## monoclinic ordered AuIn₀.₅Al₀.₅SSe [C2]
r²SCAN results
mh* (harmonic average over directions): 1.136 m0

## ScAlPAs [P3m1]
LDA results
mh* (harmonic average over directions): 0.394 m0

## In3Ga3P5Bi [Cm]
HSE results
mh* (harmonic average over directions): 0.135 m0

## HgB2C8N8 [P-3m1]
PBEsol+D3(BJ) results
remark: doubtful
mh* (harmonic average over directions): 4.311 m0